DFT-r2SCAN gives an In atom (bonded to 5 O; 3.90 Å from the defect) at interstitial H (charge -1; as H on metal; nearest metals Zn at 1.6 Å, Zn at 1.8 Å, In at 2.7 Å, Zn at 3.2 Å and Zn at 3.6 Å) in amorphous InGaZnO4 quenched at 270 K/ps (remark: such values missed their lab check, which had only other elements; a learned potential made the glass; the structure isn't a minimum in HSE06; usually not the lowest form at this charge) a ¹¹⁵In C_Q of -232 MHz and a ηQ of 0.38.